Task: estimate the transition-state theory on rev-vdW-DF2//r2SCAN+rVV10 result for bis(ethylcyclopentadienyl)ruthenium adsorbed on a full inhibitor layer of (dimethylamino)dimethyl(octyl)silane (bound by SiMe2(nOct)(NMe2) + H* → SiC10H23* + C2H7N; 2.8 per nm²) on OH-terminated amorphous SiO2 (4.1 OH nm⁻²) (cell footprint 1.45 nm², gas pressure set to 10 Pa) (remark: not checked against measurements; one patch of a glass that a learned potential made; the slab has a lower form; with estimated vibrations).
Answer: log10 θ_eq of the intact molecule at 250 °C, neglecting reactions -5.1

Q: What does transition-state theory on r2SCAN+rVV10 give for the reaction O-H* + Y(MeCp)3 → O-Y(MeCp)2* + MeCpH (Y(MeCp)3 = tris(methylcyclopentadienyl)yttrium) at a full inhibitor layer of (dimethylamino)trimethylsilane (bound by SiMe3(NMe2) + H* → SiC3H9* + C2H7N; 2.5 per nm²) on OH-terminated amorphous HfO2 (6.7 OH nm⁻²) (cell footprint 1.19 nm², gas pressure set to 10 Pa) (remark: not checked against measurements; a surface atom is drawn up, over an unknown barrier; an unconfirmed saddle; one patch of a glass that a learned potential made; with estimated vibrations)?
A: The log10(net TOF / s⁻¹) at 150 °C, without competing reactions is -22.6, the log10(net TOF / s⁻¹) at 250 °C, without competing reactions is -18.9 and the log10(net TOF / s⁻¹) at 350 °C, without competing reactions is -16.4.

Task: estimate the transition-state theory on r2SCAN+rVV10 result for the reaction [C6H5N]H* + AlH3(NMe3) → [C6H5N]AlH2(NMe3)* + H2 (AlH3(NMe3) = trihydrido(trimethylamine)aluminium) at a full inhibitor layer of aniline (bound by aniline → C6H6N* + ½ H2; 4.5 per nm²) on TiN(100) (clean surface) (cell footprint 1.78 nm², gas pressure set to 10 Pa) (remark: not checked against measurements; its electronic state is in doubt; with estimated vibrations).
Answer: Arrhenius parameter E_a for the rate constant from the adsorbed state at 250 °C 2.03 eV, base-10 logarithm of the Arrhenius A factor for reaction from the adsorbed precursor state in s⁻¹ at 250 °C 12.5 and log10 of the rate constant from the adsorbed state in s⁻¹ at 250 °C -7.1

Q: What does transition-state theory on rev-vdW-DF2//r2SCAN+rVV10 give for the reaction MoO2(acac)2 → MoO(acac)2* + O* (MoO2(acac)2 = bis(acetylacetonato)dioxomolybdenum) on clean ruthenium (0001) surface (cell footprint 1.57 nm², gas pressure set to 10 Pa) (remark: this method missed its lab check on sticking probabilities; a bond of the adsorbed molecule is much longer than in the gas; an unconfirmed saddle; with estimated vibrations)?
A: The log10 of the rate constant from the adsorbed state in s⁻¹ at 250 °C is 12.5.

Q: What does transition-state theory on rev-vdW-DF2//r2SCAN+rVV10 give for the reaction SiH(NMe2)3 → Si(NMe2)3* + H* (SiH(NMe2)3 = tris(dimethylamino)silane) at a full inhibitor layer of butanethiol (bound by BuSH → C4H9S* + ½ H2; 6.1 per nm²), less one molecule per cell, on bare Cu(111) (1.48 nm² cell, gas at 10 Pa) (remark: not checked against measurements; a surface atom is drawn up, over an unknown barrier; from a constrained structure, not a true saddle; the final products' energy is unknown; with estimated vibrations)?
A: The log10(net TOF / s⁻¹) at 150 °C, without competing reactions is -37.4, the log10(net TOF / s⁻¹) at 250 °C, without competing reactions is -30.7 and the log10(net TOF / s⁻¹) at 350 °C, without competing reactions is -26.1.

Q: What does ωB97M-V//r2SCAN+rVV10 give for WOCl4 adsorbed on a full inhibitor layer of (dimethylamino)trimethylsilane (bound by SiMe3(NMe2) + H* → SiC3H9* + C2H7N; 2.7 per nm²), less one molecule per cell, on OH-terminated amorphous Al2O3 (7.2 OH nm⁻²) (supercell area of 1.11 nm²) (remark: not checked against measurements; one patch of a glass that a learned potential made; the adsorbed precursor has a lower state, perhaps behind a barrier; the slab has a lower form)?
A: The adsorption energy of the intact molecule, negative when bound is -1.44 eV.

Task: estimate the optB88-vdW//r2SCAN+rVV10 result for the reaction MoCl5 → MoCl4* + Cl* at a full inhibitor layer of phenylphosphonic acid (bound by PhPO3H2 → PC6H6O3* + ½ H2; 2.0 per nm²) on clean molybdenum (110) surface (supercell area of 1.54 nm²) (remark: not checked against measurements; from a constrained structure, not a true saddle; the adsorbed precursor is ionized, so this holds only at about one per cell; the inhibitors move aside, over an unknown barrier).
Answer: reaction barrier from the adsorbed state 1.17 eV

Q: What does optB88-vdW//r2SCAN+rVV10 give for the reaction O-H* + Ru(EtCp)2 → O-Ru(EtCp)* + EtCpH (Ru(EtCp)2 = bis(ethylcyclopentadienyl)ruthenium) at a full inhibitor layer of bis(dimethylamino)dimethylsilane (bound by SiMe2(NMe2)2 + H* → SiC4H12N* + C2H7N; 2.0 per nm²), less one molecule per cell, on a-MoO3 with 4.1 OH/nm² (Mo native oxide model) (supercell area of 1.46 nm²) (remark: not checked against measurements; from a constrained structure, not a true saddle; one patch of a glass that a learned potential made; the adsorbed precursor is ionized, so this holds only at about one per cell)?
A: The reaction barrier from the adsorbed state is 1.81 eV.

Q: What does transition-state theory on ωB97M-V//r2SCAN+rVV10 give for the reaction Ru(tmm)(CO)3 → Ru(tmm)(CO)2* + CO (Ru(tmm)(CO)3 = tricarbonyl(trimethylenemethane)ruthenium) at a full inhibitor layer of (dimethylamino)trimethylsilane (bound by SiMe3(NMe2) + H* → SiC3H9* + C2H7N; 3.3 per nm²) on Si0.5Ge0.5(100) with OH on each dimer's Si and H on its Ge, on alternate sides of the row (cell footprint 1.22 nm², gas pressure set to 10 Pa) (remark: not checked against measurements; from a constrained structure, not a true saddle; one random arrangement of the alloy; the final products' energy is unknown; with estimated vibrations)?
A: The log10(net TOF / s⁻¹) at 150 °C, without competing reactions is -70.1, the log10(net TOF / s⁻¹) at 250 °C, without competing reactions is -57.1 and the log10(net TOF / s⁻¹) at 350 °C, without competing reactions is -48.1.

Q: What does transition-state theory on rev-vdW-DF2//r2SCAN+rVV10 give for the reaction MoCl5 → MoCl4* + Cl* at a full inhibitor layer of aniline (bound by aniline + OH* → C6H6N* + H2O; 3.3 per nm²) on hexagonal La2O3(0001) surface with a hydroxyl density of 10.0 OH/nm² (cell footprint 1.20 nm², gas pressure set to 10 Pa) (remark: not checked against measurements; a higher saddle may lie on the way; an unconfirmed saddle; other bonds change too; the adsorbed precursor is ionized, so this holds only at about one per cell; the inhibitors move aside, over an unknown barrier; the slab has a lower form; the surface has many forms, and lower ones may exist; with estimated vibrations)?
A: The log10 of the rate constant from the adsorbed state in s⁻¹ at 400 °C is 4.5.

Task: estimate the transition-state theory on optB88-vdW//r2SCAN+rVV10 result for the reaction C2H6Si* → CH3* + CH3Si* at a full inhibitor layer of dichlorodimethylsilane (bound by SiMe2Cl2 → SiC2H6* + 2 Cl*; 2.0 per nm²) on clean tungsten (110) surface (supercell area of 1.48 nm²) (remark: r2SCAN+rVV10 missed its lab check on layers' densities and losses; other bonds change too; with estimated vibrations).
Answer: k_B T² d ln k_fwd/dT at 250 °C 0.36 eV, log10 of the forward reaction rate constant in s⁻¹, T = 250 °C 9.7 and lg(r_f / s⁻¹) per site, reverse reaction excluded, T = 250 °C 9.7

Q: What does transition-state theory on rev-vdW-DF2//r2SCAN+rVV10 give for the reaction Ru(dmbd)(CO)3 → C9H9O3Ru* + H* (by C-H scission; Ru(dmbd)(CO)3 = tricarbonyl(2,3-dimethylbutadiene)ruthenium) on bare TiC(100) (1.21 nm² cell, gas at 10 Pa) (remark: this method missed its lab check on sticking probabilities; with estimated vibrations)?
A: The log10 of the rate constant from the adsorbed state in s⁻¹ at 250 °C is 1.0.